orthorhombic Pd2IrO6 (Pnnm, No. 58); r2SCAN; average QTAIM charge of Pd: 1.51 e; average QTAIM charge of Ir: 2.01 e; average QTAIM charge of O: -0.84 e
FeSe3O9 (Cc); HSE06; calculated smallest valence-to-conduction band separation at the same k-point: 2.11 eV
orthorhombic Ba2GaTiSe5 (Cmc21, No. 36); r²SCAN+rVV10; conduction-band effective mass along a: 0.21 m0; conduction-band effective mass along c: 0.42 m0; me*[010]: 0.94 m0
orthorhombic Sc2InTe4 (Cmcm, No. 63); r²SCAN+rVV10; normalized first moment of the occupied Te 5s projected density of states about EF: -11.07 eV; 5p-projected electron count per Te site in the occupied bands: 4.6; normalized first moment of the occupied Te 5p projected density of states about EF: -2.61 eV
orthorhombic CeYSe3 (Cmcm, No. 63); HSE06; calculated energy band gap: 1.1 eV
orthorhombic CaNiAl4 (Cmcm, No. 63); r2SCAN; average Bader volume per Ca atom: 13.2 Å3; average Bader volume per Ni atom: 28.6 Å3; average Bader volume per Al atom: 15.7 Å3
tetragonal Y5CSe4 (I4/m, No. 87); r2SCAN; Y–C nearest-neighbor distance: 2.47 Å; Y–Se nearest-neighbor distance: 2.85 Å
trigonal La2GeI2 (P-3m1, No. 164); r²SCAN+rVV10; effective mass of holes in the a–b plane: 0.86 m0; hole effective mass along c: 20 m0
cubic SrYMg4 (F-43m, No. 216); r2SCAN; interband ε2 at 0.5 eV: 95; interband ε2 at 0.75 eV: 95; interband ε2 at 1 eV: 34; interband ε2 at 1.25 eV: 23; interband ε2 at 1.5 eV: 9.9; interband ε2 at 2 eV: 5.3
Ti5CuSb2 (I4/mcm); r2SCAN; 5p-projected electron count per Sb site in the occupied bands: 3.8; normalized first moment of the occupied Sb 5p projected density of states about EF: -3.81 eV
orthorhombic CuInTiS3 (Cmcm, No. 63); r2SCAN; E_f: -0.9 eV atom⁻¹
orthorhombic HfMn4B2 (Cmmm, No. 65); r2SCAN (remark: metallic, and in good metals electrons carry most of the heat); ratio of bulk modulus to shear modulus: 1.24; longitudinal elastic wave velocity (vl): 6.09 km/s; shear-wave speed cs: 3.79 km/s; Debye sound velocity vD: 4.18 km/s; Debye temperature θD: 553 K; minimal lattice thermal conductivity (k_min): 1.5 W/m-K